Simulation summary

Sn-doped, O-deficient polar orthorhombic Pca2_1 HfO₂ with Sn on 3.12% of cation sites and uncompensated vacancies on 3.12% of O sites, σ = 0, Hf₃₁SnO₆₂ SQS (one configuration), monodomain, direction 1 = longest axis, direction 3 = +P defined from the fluorite structure by PBEsol (remark: not checked against measurements) → d33 -1.7 pm/V, d31 -3.0 pm/V, d32 -2.6 pm/V, d15 -2.8 pm/V, d24 7.1 pm/V, d33,f (clamped film, along c) -3.38 pm/V
bare Mo(110), ordered monolayer of the thiol C8H18S (R-SH → RS* + ½ H2, R = octyl) by optB88-vdW on rev-vdW-DF2 geometries (remark: not checked against measurements; a small difference, which magnifies errors) → differential reaction energy per molecule from 3.58 to 4.09 molecules/nm² (negative = favorable) -2.9 eV, differential reaction energy per molecule from 4.09 to 4.77 molecules/nm² (negative = favorable) -3.2 eV
substitutional fluorine impurity (F_O) in amorphous In-Ga-Zn-O of composition In:Ga:Zn = 5:1:6, O site, original bond lengths Zn–O 2.02 Å, In–O 2.14 Å, Zn–O 2.24 Å, In–O 2.36 Å, E_F at the CBM, referenced to ½F₂ and ½O₂ by HSE06 (relaxed in HSE06) (remark: a learned potential made the glass; not checked against measurements; one site in one model) → energy of formation for charge state +1 -1.56 eV
cyclo[C(CHCH₃)CHCH(O)CHCH]* + O* → cyclo[C(CCH₃)CHCH(O)CHCH]* + OH* on Ru(10-11) by RPBE//rev-vdW-DF2 (remark: a lower path, on which other bonds change too, may exist) → ΔE‡ from the separately adsorbed reactants 1.48 eV
β-Ga2O3 (C2/m) with Ge on 8.33% of the Ga sites (3.2×10²¹ cm⁻³), periodic array of neutral dopants, site beside 4 O, at the undoped r2SCAN lattice, site symmetry m by r2SCAN (remark: the same calculation in HSE06 missed its lab check; another form is close in energy, and other methods may prefer it) → spin-orbit-induced relative change in m*_opt of the undoped host at equivalent rigid-band electron doping 0.0 %
the gas-phase dissociative ionization e⁻ + SeO2 → SeO⁺ + O + 2 e⁻ by ωB97M-V//ωB97X-D3(BJ) (remark: not checked against measurements) → minimum energy thermochemically required for the reaction at 0 K 13.96 eV
complex of MoO₂(SiCl₃)F with HF resulting from gas-phase silyl group transfer between MoO₂F₂ and SiHCl₃, total electron spin 0 by PW6B95-D3(BJ)//ωB97X-D3(BJ) (remark: not checked against measurements) → enthalpy relative to the separated reactants at 298 K 82.3 kJ mol⁻¹
dual cation-doped m-Hf₀.₅Zr₀.₅O₂ (P21/c) with Y on 6.25% and Ce on 3.12% of cation sites and charge-compensating vacancies on 1.56% of O sites, zero stress, one Zr₁₅Hf₁₄Y₂CeO₆₃ special quasirandom structure (SQS) by HSE06 on r2SCAN+rVV10 geometries (remark: not checked against measurements) → calculated E_gap (counting any defect levels) 3.80 eV
neutral He atom interacting with a neutral Re atom in vacuum, lowest-energy electronic solution found, vs. two non-interacting atoms by scalar-relativistic Hartree-Fock (remark: not checked against measurements) → interaction energy ΔE_int at 0.1 Å 9246.0 eV, interaction energy ΔE_int at 0.125 Å 6319.4 eV, interaction energy ΔE_int at 0.15 Å 4514.6 eV, interaction energy ΔE_int at 0.2 Å 2501.1 eV, interaction energy ΔE_int at 0.25 Å 1518.4 eV, interaction energy ΔE_int at 0.3 Å 993.3 eV
zirconium(IV) carbide (Fm-3m, cubic), vacancy-assisted Cu migration, substituting for Zr, as a complex with a vacant Zr site by r2SCAN → q_Bader(Cu) at the transition state 0.31 e, transition-state copper magnetic moment 0.0 μB, transition-state relaxation volume 10.6 Å^3, shortest Cu-C interatomic distance at the saddle point 2.09 Å
the aqueous cleavage of the Si-N bond of Si(OH)3-NHSiH3 (a cluster model of silicon nitride) by water (helped by acetic acid), 3 further explicit waters, etchant at 1 mol/L, associative path by r2SCAN-D4/SMD//B3LYP-D4 (remark: this method missed its lab check; ωB97M-V's Si-N barriers are far below those from measured etch rates) → maximum Gibbs energy rise from the reactants or any minimum to a later transition state at 25 °C 40.6 kJ mol⁻¹, common logarithm of the transition-state theory (TST) rate per bond per second in 1 molar etchant at 25 °C 5.7
reduced-density amorphous InGaZnO₄ (ρ = 5.53 g cm⁻³), In atom (bonded to 6 O; to 5 O without the defect; 2.60 Å from the defect) at interstitial H (charge +1; as a hydroxyl; nearest metals In at 2.6 Å, In at 2.7 Å, Zn at 2.8 Å, Zn at 3.0 Å and In at 3.1 Å) by r2SCAN (remark: not checked against measurements; a learned potential made the glass; without the cell's charged background, about 0.2 eV higher per unit of positive charge; with the core hole its sign may differ) → initial-state In 1s core-level shift (CLS) from the mean In binding energy in the defect-free film 0.06 eV, initial-state contribution to the In 1s binding energy shift, referenced to the same atom with no defect present 0.12 eV
reaction 3 Ir(acac)(CO)2(g) + 5 SiH4(g) → Ir3Si5(s) + 3 CH3C(O)CHCCH2(g) + 3/2 CO2(g) + 9/2 CO(g) + 10 H2(g) + 3/2 H2O(g), acac: acetylacetonate by CCSD(T) with measured sublimation enthalpies and rev-vdW-DF2's formation energy of the solid → ΔH_r at 298 K 0.59 eV
amorphous indium gallium zinc oxide with an atomic ratio of In:Ga:Zn = 1:2:1, O atom (bonded to 2 Ga and 1 Zn; 3.67 Å from the defect) at interstitial H (charge +1; as a hydroxyl; nearest metals Ga at 2.5 Å, Ga at 2.5 Å, In at 2.6 Å, Ga at 2.9 Å and Ga at 3.3 Å) by HSE06 on r2SCAN geometries (remark: such values missed their lab check; a learned potential made the glass) → oxygen-17 quadrupolar coupling C_Q 5.14 MHz
amorphous In2O3, In atom (bonded to 5 O at 2.06 to 2.22 Å) (the higher in coupling of 2 such), defect-free, quenched sample 3 by r2SCAN with semicore states (remark: such values missed their lab check, which had only other elements; a learned potential made the glass) → C_Q(¹¹⁵In) 363 MHz
Ag at the fcc Cu Σ13 (510)[001] symmetric tilt boundary, X_Cu substitutional at the GB, distance to GB plane 1.9 Å, one X atom per 0.98 nm² by r2SCAN (remark: this method missed its lab check) → E_seg relative to a substitutional site in bulk Cu (negative if bound) -0.22 eV
TiN(111), with a full layer of O in the places of the next N, after adsorbing 6.5 Cl per nm², reaction 1/2 Cl2(g) → Cl(surface), 0.93 nm² cell by r2SCAN+rVV10 (remark: not checked against measurements; a rebuilt layer, which a real surface needn't reach) → avg. reaction energy, zero to current coverage -1.71 eV, average ΔE of reaction over the coverage range from 3.2 per nm² to the present coverage -1.25 eV
H_i near the HfO₂/SiO₂/Si₀.₇₅Ge₀.₂₅(001) interface (Si₀.₇₅Ge₀.₂₅ strained to Si), depth 6.6 Å in Si₀.₇₅Ge₀.₂₅ from interface 4 between its lower (001) face and SiO₂, coordinated by 2 Si at q = +1, by 1 Si at q = -1 by r2SCAN (remark: one site in one model; shallow levels aren't counted) → stable charge state at the VBM of Si₀.₇₅Ge₀.₂₅ 1 e, most stable defect charge when the Fermi energy is at the bottom of the Si₀.₇₅Ge₀.₂₅ conduction band -1 e
reaction Pt(CH3)2(cod)* → Pt(CH3)(cod)* + CH3* on Si-terminated PtSi(011) (axes b < a < c), cod: 1,5-cyclooctadiene by rev-vdW-DF2 (remark: this method puts whole depositions too far uphill) → surface reaction energy ΔE, each adsorbate in its own cell -1.43 eV
monoclinic hafnium(IV) oxide (P2₁/c, monoclinic), Hf-site La complexed with an O vacancy, charge -2, spin 1/2, on the O site with 3 Hf at a mean 2.08 Å, about C1 symmetry, nucleus: Hf with 6 O at 2.03 to 2.31 Å, 3.24 Å from the atom with the most spin by DD-PBE0 on HSE06 geometries → integrated spin magnetization in the atom's Voronoi volume 0.016 electrons
TiO₂(110) (rutile, initially clean) following 1:2 O-to-Cl exchange of 1.7 O/nm², reaction O(surface) + Cl2(g) → 2 Cl(surface) + 1/2 O2(g), 1.15 nm² slab cell by rev-vdW-DF2//r2SCAN+rVV10 (remark: not checked against measurements; a rebuilt layer, which a real surface needn't reach; sensitive to the slab's thickness) → avg. reaction energy, zero to current coverage -0.40 eV
baddeleyite (zirconium(IV) oxide), Zr-site Al complexed with H in an interstitial position, charge 0, C1 symmetry, local vibrational mode: the 2nd highest of 2, a bend or wag of H across its bond to O by r2SCAN → harmonic wavenumber 964 cm-1, harmonic vibrational frequency (72-site supercell, single k-point) 959 cm-1, harmonic vibrational frequency with ¹⁸O substituted for ¹⁶O at an O site 0.97 Å from the defect H atom 963 cm-1
substrate-free 1L 2H-MoSe₂ with one F adatom by HSE06 (remark: such values missed their lab check) → (+/0) level relative to the valence band maximum 0.45 eV, (+/0) level's depth below the conduction band minimum 1.52 eV, defect level ε(+1/0) with respect to the vacuum level -5.27 eV, (0/−) level relative to the valence band maximum 0.91 eV, (0/−) level's depth below the conduction band minimum 1.06 eV, defect level ε(0/-1) with respect to the vacuum level -4.81 eV
gaseous SiBr3Cl, 10 Pa diluted in 100 Pa N₂ by unimolecular rate theory on CCSD(T)//PBE0-D3(BJ) (remark: the same calculation in ωB97M-V missed its lab check on main-group rates) → common logarithm of the upper bound to the total one-step unimolecular thermal decomposition rate in s⁻¹ at 100 °C -34.8, common logarithm of the upper bound to the total one-step unimolecular thermal decomposition rate in s⁻¹ at 200 °C -24.2, common logarithm of the upper bound to the total one-step unimolecular thermal decomposition rate in s⁻¹ at 300 °C -17.5, common logarithm of the upper bound to the total one-step unimolecular thermal decomposition rate in s⁻¹ at 400 °C -12.9
anion dissociation (MoF₂(NH₂)⁻ → MoF(NH₂)⁻ + F, gas phase) by ωB97M-V//ωB97X-D3(BJ) (remark: not checked against measurements; a ground state's spin is unsure) → dissociation energy (T = 0 K) 5.47 eV
polar orthorhombic HfO₂ with Ce substituting for 6.25% of the cations, (001) film, 0% biaxial strain, one Hf₃₀Ce₂O₆₄ SQS, lowest-barrier unconstrained switching path found, 32 f.u. by HSE06 on r2SCAN+rVV10 geometries (remark: not checked against measurements) → transition-state energy for polarization switching, relative to the initial polar state 41.7 meV per formula unit
Ta at the Σ11 (113)[1-10] STGB in fcc Rh, dopant on Rh site, 1.19 dopant atoms/nm² by r2SCAN + Landauer transport (remark: this method missed its lab check on pure metals' clean boundaries; the solute hardly binds there; the solute's site lies off the boundary plane; may not be converged) → increase in resistance-area product over the clean boundary 0.046 fΩ m², specific resistance 0.240 fΩ m², ⟨R⟩, average electron reflection probability 36.2 %, areal Landauer conductance 1.508 ×10¹⁵ S/m²
clean CoSi₂(111) with the surface stacking sequence Si/Co/Si, O atom (bonded to C; O-C 1.18 Å) of intact adsorbed CoCp(CO)2, coverage 0.91 × 10¹⁴ cm⁻² by RPBE ΔSCF on r2SCAN+rVV10 geometries (remark: not checked against measurements; partly dissociated, with a bond stretched by over 18%) → core-level O 1s binding-energy shift (relative to O bonded to C in gaseous CoCp(CO)2, after adding the adsorbate-free surface's work function) -2.67 eV
amorphous indium gallium zinc oxide with an atomic ratio of In:Ga:Zn = 10:1:1, O atom (neighbours In at 2.07 Å (which has 5 O), In at 2.10 Å (6 O), In at 2.10 Å (6 O)), melt-quench model no. 2, without defects, 1 eV smearing, energy calibration from the experimental ZnO peak position by LAK with a full core hole on r2SCAN geometries (remark: not checked against measurements; a learned potential made the glass) → X-ray absorption cross-section σ at O K-edge peak 1 of 2 0.94 Mb, maximum cross-section σ_max of O K-edge absorption peak 2 of 2 0.89 Mb
Si(100)-2×1 with the dangling bond of every dimer atom saturated by one H, etch step (*Si)2(*SiH)CF + HF(g) → (*Si)2CHF + *SiHF (HF breaking the C-Si dimer bond; C in place of the reacting Si atom), A_cell = 1.18 nm² by transition-state theory on r2SCAN+rVV10 (remark: this method missed its lab check on barriers) → decadic logarithm of the barrier-crossing frequency per vacant site in s⁻¹ from the gas at 1 Torr and 25 °C -18.8, decadic logarithm of the barrier-crossing frequency per vacant site in s⁻¹ from the gas at 1 Torr and 250 °C -9.2, decadic logarithm of the barrier-crossing frequency per vacant site in s⁻¹ from the gas at 1 Torr and 600 °C -4.1, decadic logarithm of the barrier-crossing rate constant in s⁻¹ from the adsorbed state at 25 °C -14.1, decadic logarithm of the barrier-crossing rate constant in s⁻¹ from the adsorbed state at 250 °C -2.6, decadic logarithm of the barrier-crossing rate constant in s⁻¹ from the adsorbed state at 600 °C 3.5
fluorinated α-phase Al₂O₃(0001) with 15.3 F per square nanometre, ligand transfer F* + AlCl(CH3)2 → Cl* + AlF(CH3)2, which hands Cl to a top Al atom (originally bonded to 3 O and 3 F), 1.37 nm² slab cell by rev-vdW-DF2//r2SCAN+rVV10 (remark: not checked against measurements; a surface atom is also pulled from its site) → energy of reaction from the isolated reactants to the adsorbed products, without desorption 0.62 eV
CN* ⟶ C* + N* on Mo₃Si(110) with Si termination by harmonic transition-state theory on RPBE//rev-vdW-DF2 (remark: the barrier may be too low, as DFT didn't follow the whole path) → log10 of the rate constant of the forward reaction in s⁻¹ at 200 °C -1.1, log10 of the rate constant of the forward reaction in s⁻¹ at 300 °C 1.4, log10 of the rate constant of the forward reaction in s⁻¹ at 400 °C 3.0, log10(k_rev/s⁻¹) at 300 °C, per site at unit coverages 5.7